Calculated properties

At the rev-vdW-DF2 level, the reaction SiH2SiH2* → 2 SiH2* on Si/Ti-terminated Ti5Si3(0001) (remark: the program warned about an electronic state) shows a breaking Si–Si bond length in the transition state of 3.23 Å, a transition-state imaginary-mode wavenumber with immobile slab atoms, sign dropped of 85 cm-1, a q<sub>Bader</sub>(ads) at the TS of -1.02 e and a ZPE(TS) − ZPE(reactant state) of -0.07 eV.